Simulation summary

formula  symmetry  functional  result
1T-TiS2  #164  r2SCAN, for the best-conducting or the mean polarisation  threshold energy for interband transitions to give ε″ = 1 (most conductive or averaged polarisation) 0.53 eV
WReTe2  Pm  r2SCAN+rVV10  magnetic moment 0.00 μB/atom